Simulation summary

Within r²SCAN+SOC, A15 Nb3Te is found to have a ΔEf of -0.23 eV atom⁻¹.

Ta4Mn3Fe (Pmmm) was studied in PBEsol+DMFT, where its long-time d-shell moment in the paramagnet (maximum over sites) equals 0.644 Bohr magnetons, its maximum short-time (τ = 0) d-shell moment equals 1.769 Bohr magnetons and its quasiparticle mass enhancement factor m*/mb equals 1.520.

Within HSE, SrLiCuO2 (P-4m2, tetragonal) (superlattice, 2/2 stacking) is found to have a ΔEf of -1.78 eV atom⁻¹.

Within PET-OMAD-S (machine-learned potential), IrSnPb (P4/mmm, tetragonal) (superlattice, 2/2 stacking) is found to have a volume per atom of 22.6 Å^3/atom.

Within HSE03, Ni3Pd3Cd2 (P-3m1, trigonal) (superlattice, 2/2 stacking) is found to have a volume per atom of 14.9 Å^3/atom.

AgNiIn2 (P-6m2, hexagonal) was studied in GGA-PBEsol, where its DOS within ~0.4 eV of EF equals 0.499 states/eV per atom, its G_VRH equals 19.50 GPa, its E_VRH equals 54.61 GPa, its C11 equals 99.73 GPa, its C12 equals 83.16 GPa and its C13 equals 75.37 GPa.

CoInSn (P4/mbm) (1 + 1 superlattice) was studied in r²SCAN, where its ΔEf equals 0.07 eV atom⁻¹.

Within LDA, Pt2Co (I4/mmm, tetragonal) is found to have a net magnetization of 0.84 Bohr magnetons per atom.

Within AM05, Ag4SbBi (F-43m, cubic) is found to have a DOS within ~0.4 eV of EF of 0.365 states/eV per atom.

CoNiPt2 (Pmmm, orthorhombic) (superlattice, 4/4 stacking) was studied in GGA-PBEsol, where its volume per atom equals 12.9 Å^3/atom.

Cu2ScAlO4 (R-3m, rhombohedral) (superlattice, 1/1 stacking) was studied in GGA-PBEsol, where its G_VRH equals 56.53 GPa, its E_VRH equals 151.8 GPa, its C11 equals 231.5 GPa, its C12 equals 79.79 GPa, its C13 equals 108.4 GPa and its C33 equals 476.1 GPa.

Zn2Sn2Ge2P2BiAs (P1, triclinic) (superlattice, 2/2 stacking) was studied in r²SCAN, where its average bond length from Bi to its 4 closest atoms equals 2.830 Å.

AlSiSb (P3m1, trigonal) was studied in HSE12, where its calculated bandgap equals 0.90 eV.

Within HSE, TlInSn2Bi2 (Pm, monoclinic) (superlattice, 1/1 stacking) is found to have a calculated bandgap of 0.00 eV.

CoNi (P4/nmm, tetragonal) was studied in MACE-MPA-0 (machine-learned potential), where its ΔEf equals -0.01 eV atom⁻¹.

Within MACE-MPA-0 (machine-learned potential), L12 ZrIr3 is found to have a ΔEf of -0.72 eV atom⁻¹.

Within PET-OMat-S (machine-learned potential), Ir4CoPtNi2 (P-4m2) (2 + 2 superlattice) is found to have a ΔEf of 0.01 eV atom⁻¹.

A 2D slab of LuOBr (bilayer, 180° twist, Br on top of O) was studied in vdW-DF-C09, where its VBM depth below vacuum equals 7.02 eV.

Ir2SnGe (P-6m2, hexagonal) (superlattice, 1/1 stacking) was studied in revTPSS, where its ΔEf equals -0.20 eV atom⁻¹.

Within GGA-PBEsol, Sc2AlGaN4 (Pm, monoclinic) (superlattice, 2/2 stacking) is found to have an average electron effective mass of 0.33 m0.

Within vdW-DF, Al2SeSCl2 (Pm, monoclinic) is found to have a hole eff. mass (directional harmonic avg.) of 1.216 m0.

Within GGA-PBEsol, CaLaTeSe (P4/mmm, tetragonal) (superlattice, 1/1 stacking) is found to have a ΔEf of -1.74 eV atom⁻¹.

LaNbVSi2C (P4/mmm, tetragonal) (superlattice, 2/2 stacking) was studied in r²SCAN, where its volume per atom equals 16.7 Å^3/atom.

Within HSE, TaNb (R-3m, rhombohedral) is found to have a DOS within ~0.4 eV of EF of 0.684 states/eV per atom.

SrAuSi (P-6m2, hexagonal) was studied in GGA-PBEsol, where its DOS within ~0.4 eV of EF equals 0.546 states/eV per atom.

CoCu2Al2 (Imm2, orthorhombic) was studied in GGA-PBEsol, where its ΔEf equals -0.15 eV atom⁻¹.

Within RPA@r²SCAN, Ir3Si2 (P-3m1, trigonal) is found to have a ΔEf of -0.57 eV atom⁻¹.

NbAlCo4 (F-43m, cubic) (superlattice, 1/1 stacking) was studied in GGA-PBEsol, where its DOS within ~0.4 eV of EF equals 1.240 states/eV per atom.

MgIr2CoC (P4/mmm, tetragonal) was studied in HSE (remark: doubtful), where its net magnetization equals 0.37 Bohr magnetons per atom.

ErPdAsP (P4/nmm, tetragonal) was studied in MACE-MPA-0 (machine-learned potential), where its ΔEf equals -0.96 eV atom⁻¹.

Within r²SCAN, InSeS (C2/m) is found to have an average bond length from S to its 4 closest atoms of 2.662 Å.

MgTiO3 (Cmcm, orthorhombic) was studied in HSE, where its ΔEf equals -3.00 eV atom⁻¹. In the lab, MgTiO3 (geikielite, R-3) shows a formation enthalpy of -1572.6 kJ/mol (298.15 K).